Computed values

formula  symmetry  case  functional  remark  result
LuVO₄ (lutetium orthovanadate)  Cmcm  p-type carriers  HSE06+SOC  -  max. power factor/τ (T = 300 K) 17 ×10¹⁰ W/(m K² s); max. power factor/τ (T = 600 K) 36 ×10¹⁰ W/(m K² s); max. power factor/τ (T = 900 K) 47 ×10¹⁰ W/(m K² s)
WMo₂Se₂S₄  P3m1  electron carriers  HSE06+SOC  -  max. power factor/τ (T = 300 K) 5.7 ×10¹⁰ W/(m K² s); max. power factor/τ (T = 600 K) 15 ×10¹⁰ W/(m K² s); max. power factor/τ (T = 900 K) 25 ×10¹⁰ W/(m K² s)
AgCu₂SbSe₄  I-42m  electron carriers  HSE06+SOC  -  max. power factor/τ (T = 300 K) 3.7 ×10¹⁰ W/(m K² s); max. power factor/τ (T = 600 K) 11 ×10¹⁰ W/(m K² s); max. power factor/τ (T = 900 K) 20 ×10¹⁰ W/(m K² s)
SnN₂S₂  C2/m  p-type carriers  r2SCAN+SOC  -  max. power factor/τ (T = 300 K) 43 ×10¹⁰ W/(m K² s); max. power factor/τ (T = 600 K) 59 ×10¹⁰ W/(m K² s); max. power factor/τ (T = 900 K) 67 ×10¹⁰ W/(m K² s)
Sr₄ZrN₄  P-1  p-type carriers  r2SCAN+SOC  The undoped crystal's own electrons and holes change the coefficient by 10 μV/K or more up to 10¹⁸ per cm³ at 900 K, and the second set's often at heavier doping and lower temperature too. Those values hang on the gap, and on giving electrons and holes the same relaxation time. r2SCAN usually makes a gap too narrow. HSE06 gives these bands a gap of 1.76 eV  max. power factor/τ (T = 900 K) 16 ×10¹⁰ W/(m K² s)
SiC (silicon carbide)  P6₃mc  electron carriers  HSE06+SOC  -  max. power factor/τ (T = 300 K) 9.3 ×10¹⁰ W/(m K² s); max. power factor/τ (T = 600 K) 28 ×10¹⁰ W/(m K² s); max. power factor/τ (T = 900 K) 49 ×10¹⁰ W/(m K² s)
SrMg₂FeH₈  P-3m1  p-type carriers  HSE06+SOC  The holes are so heavy that they may hop rather than move in bands, which the calculation assumes  max. power factor/τ (T = 300 K) 13 ×10¹⁰ W/(m K² s); max. power factor/τ (T = 600 K) 13 ×10¹⁰ W/(m K² s); max. power factor/τ (T = 900 K) 13 ×10¹⁰ W/(m K² s)
Ge₃Si₁₃  P1  electron carriers  HSE06+SOC  -  maximum power factor divided by relaxation time at 600 K with a Seebeck coefficient magnitude of at least 100 μV/K 43 ×10¹⁰ W/(m K² s)